Simulation summary

Q: What does DD-RSH-CAM give for B$_{\mathrm{O}}$ in MgO [No. 225]?
A: The nearest-neighbor B-Mg distance (charge state -3) is 2.10 angstrom and the magnitude of the B displacement from its lattice site for defect charge -3 is 0.00 angstrom.